DFT results

CdPbSiS4 (Fdd2, #43)
functional: r²SCAN+rVV10
net spin moment: 0.0 μB per atom

Cs2AlOHF5 (P2)
functional: r²SCAN+rVV10
net spin moment: 0.0 μB per atom

Nb2TaHfC3N (P4/mmm, #123)
functional: r2SCAN meta-GGA
net spin moment: 0.0 μB per atom

MgOsSe4 (Pna21)
functional: r2SCAN meta-GGA
net spin moment: 0.0 μB per atom

tungsten iridium boride (W2Ir3B5) (Imm2, #44)
functional: r²SCAN+rVV10
net spin moment: 0.0 μB per atom

rhombohedral lanthanum aluminum oxide
functional: r²SCANh
net spin moment: 0.0 μB per atom

CsIn(TeO3)Br2 (P-1)
functional: HSE06 hybrid DFT
net spin moment: 0.0 μB per atom

Ga2GeO5 (P-1, #2)
functional: HSE06 hybrid DFT
net spin moment: 0.0 μB per atom

copper tin phosphide (Cu3SnP7) (P21/m, #11)
functional: r2SCAN meta-GGA
net spin moment: 0.0 μB per atom

hafnium zirconate (HfZrO4) (P-4m2, #115)
functional: r2SCAN meta-GGA
net spin moment: 0.0 μB per atom

intermetallic ScTiRu2 (Fm-3m, #225)
functional: DFT (PBEsol)
net spin moment: 0.0 μB per atom

calcium platinum sulfide (CaPt3S4) (Pm-3n, #223)
functional: r2SCAN meta-GGA
net spin moment: 0.0 μB per atom

barium indium phosphide (BaInP) (Pnma, #62)
functional: r2SCAN meta-GGA
net spin moment: 0.0 μB per atom

Fe3Sr2O3Se2 (Pbam, #55)
functional: r2SCAN meta-GGA
net spin moment: 0.0 μB per atom

Tc8GeSi (Amm2, #38)
functional: r2SCAN meta-GGA
net spin moment: 0.0 μB per atom

SiB4O8 (Pba2, #32)
functional: r2SCAN meta-GGA
net spin moment: 0.0 μB per atom

trilithium vanadate (Li3VO4) (I-42m, #121)
functional: r²SCAN+U
net spin moment: 0.0 μB per atom

KCsSb2S4 (C2, #5)
functional: r²SCAN+rVV10
net spin moment: 0.0 μB per atom

scandium rhodium oxide (Sc2Rh4O9) (P-3c1, #165)
functional: r2SCAN meta-GGA
net spin moment: 0.0 μB per atom

HoS2 (P-1)
functional: r2SCAN meta-GGA
remark: 4f moments left out
net spin moment: 0.0 μB per atom

ScY2CS2 (P63/mmc, #194)
functional: DFT (PBEsol)
remark: the magnetic order is undecided
net spin moment: 0.0 μB per atom

lithium copper zinc silicide (Li4CuZnSi2) (P-4m2, #115)
functional: r2SCAN meta-GGA
net spin moment: 0.0 μB per atom

Zn2InAl3O8 (R-3m)
functional: r2SCAN meta-GGA
net spin moment: 0.0 μB per atom

Tb2Ni6InAl9 (P6/mmm)
functional: r2SCAN meta-GGA
remark: 4f moments left out
net spin moment: 0.0 μB per atom